Simulation summary

formula & space group & functional & result \\
\hline
MnTa$_{2}$S$_{6}$ & C2/m & HSE06 & theoretical energy gap 0.51 eV \\
SrNiGaGe2 & I-4m2 & r²SCAN & L* 78; a* 0.00; colour coordinate b* 11; colour coordinate C* (CIELAB) 11 \\
In$_{2}$CrSnCl$_{6}$ & P$\bar{1}$ & r2SCAN+U+rVV10 shifted to the HSE06 gap & theoretical absorption onset energy minus bandgap 0.16 eV; lowest photon energy with direct absorption coefficient α$_{dir}$ ≥ 10 μm⁻¹ 3.90 eV; α$_{dir}$(589 nm) 0.00 per μm; maximum theoretical PV efficiency for a 0.5-micrometer-thick absorber (direct absorption only) 5.7 % \\
C$_{14}$H$_{8}$N$_{6}$O$_{4}$Pb & P2$_{1}$2$_{1}$2 & r2SCAN+rVV10 & ratio of bulk to shear moduli (K/G) 3.12; longitudinal speed of sound 4.00 km s⁻¹; transverse elastic wave velocity v$_{t}$ 1.90 km s⁻¹; mean sound speed 2.13 km s⁻¹; Debye temperature 297 K; minimum lattice thermal conductivity κ$_{min}$ 0.95 W m⁻¹ K⁻¹ \\
Ba$_{2}$Pd$_{6}$SnSb & C2/m & r²SCAN & elastic constant C$_{44}$ 34.6 GPa; elastic constant C$_{55}$ 23.6 GPa; elastic constant C$_{66}$ 36.6 GPa; elastic constant C$_{15}$ -14.6 GPa; elastic constant C$_{25}$ -16.7 GPa; elastic constant C$_{35}$ -13.8 GPa \\
InSnBi$_{2}$ & Fm$\bar{3}$m & r2SCAN+rVV10 & mean atoms-in-molecules (AIM) basin volume for In 25.1 Å3; mean atoms-in-molecules (AIM) basin volume for Sn 27.1 Å3; mean atoms-in-molecules (AIM) basin volume for Bi 31.2 Å3 \\
Sr2Au6GaSi & R-3m & r²SCAN & reflectivity (450 nm) 50 %; reflectivity (550 nm) 59 %; reflectivity (633 nm) 64 %; reflectivity (650 nm) 64 % \\
YNb$_{6}$Cl$_{18}$ & R$\bar{3}$ & r2SCAN+rVV10 & opposite-spin valence band edge below the VBM 1.05 eV; E$_{CBM}$(opposite spin) − E$_{CBM}$ 0.78 eV \\